DFT results

Crystal & Theory & Remark & Result \\
\hline
in-layer Si interstitial in free-standing MoSi$_{2}$N$_{4}$ monolayer & r²SCAN+rVV10 & the same atoms are lower as another defect; not checked against measurements & binding energy of the free neutral atom to the sheet (positive if bound) -2.74 eV \\
gas-phase dissociative ionization e⁻ + SbCl2(SMe) → SbCl(SMe) + Cl⁺ + 2 e⁻ & B2GP-PLYP-D3(BJ)//ωB97X-D3(BJ) & not checked against measurements & 0 K thermochemical threshold energy 16.24 eV \\